Simulation summary

formula	case	theory	remark	energy at the proposed path's maximum minus that of the non-interacting adsorbed products [eV]
the reaction H2O2* → 2 OH* on Mo(110) precovered with 10.7 O per nm²	1.12 nm² cell	RPBE//rev-vdW-DF2	the layer has a lower arrangement that the search missed; no saddle, as the path falls straight to the products	4.80